| compound | symmetry | method | net magnetic moment μ [μ_B/atom] |
|---|---|---|---|
| tetragonal CsPb2Ta3O10 | P4/mmm, tetragonal | HSE | 0.00 |